amorphous Y2Si2O7, reaction Si-O + H2O → Si-OH + H-O of one molecule with one Si-O bond, at one 1.64 Å bond picked as typical, with the attacked Si bonded to 4 O, and the leaving O to 1 Si and 2 Y at angles of 97° and 124° to the bond
functional: transition-state theory on r2SCAN+rVV10
remark: not checked against measurements; a learned potential made the glass; other bonds change too; the highest of 2 saddles; includes the molecule's move from another atom, where it may react more easily; a higher saddle may lie on the way; no tunnelling or back reaction
log10 of the prefactor in s⁻¹ (including the zero-point term, 25 °C): 14.1
log10 of the prefactor in s⁻¹ (including the zero-point term, 400 °C): 13.7
log10 of the prefactor in s⁻¹ (including the zero-point term, 900 °C): 13.6

tetragonal (P42/nmc) Hf0.5Zr0.5O2 with La on 6.25% of the cation sites and compensating vacancies on 1.56% of the O sites, clamped to the polar phase's (001) plane at -2% biaxial strain, in its own lowest orientation, one quasi-random Hf15Zr15La2O63 cell
functional: r2SCAN+rVV10
remark: not checked against measurements
mean optical permittivity: 4.91